First-principles data

formula & space group & case & theory & result \\
\hline
wurtzite SiC & - & +1.5% shear strain between [1-100] and [11-20] & TM & E$_{strained}$ − E$_{unstrained}$ 1.421 meV atom⁻¹; τ 2.966 GPa \\
Sc$_2$PbTiO$_6$ & R3 & +2.4% biaxial strain in the (0001) plane & MACE-MPA-0 (machine-learned potential) & E$_{strained}$ − E$_{unstrained}$ 12.69 meV atom⁻¹; mean in-plane normal stress in the tension-positive convention 6.479 GPa \\
Tl$_2$HgSiSe$_4$ & I$\bar{4}$2m & +2.4% shear strain between [110] and [001] & PBEsol & E$_{strained}$ − E$_{unstrained}$ 0.396 meV atom⁻¹; τ 0.204 GPa \\
MgZn4Se2Te3 & R3m & +2% uniaxial strain along [1-100] & r2SCAN & E$_{strained}$ − E$_{unstrained}$ 2.125 meV atom⁻¹; σ (uniaxial, tension positive) 1.259 GPa \\